Calculated properties

Formula & System & Method & Remark & Net Mo growth per cycle (100 °C) [atoms/nm²] & Net Si growth per cycle (100 °C) [atoms/nm²] & Net Mo growth per cycle (200 °C) [atoms/nm²] & Net Si growth per cycle (200 °C) [atoms/nm²] & Net Mo growth per cycle (300 °C) [atoms/nm²] & Net Si growth per cycle (300 °C) [atoms/nm²] \\
\hline
thermal atomic layer deposition of MoSi2 from Mo(PF3)6 followed by SiH4 on the Mo/Si-terminated (110) surface of tetragonal MoSi2 & doses: 10 Pa for 2 s then 100 Pa for 10 s, with 5 s purges & a mean-field microkinetic model on optB88-vdW//rev-vdW-DF2 (worse than guessing on published processes) & this model missed its lab check; no growth of MoSi2; that may be false, as this functional puts deposition too far uphill & 0.00 & 0.00 & 0.00 & 0.00 & 0.00 & 0.00 \\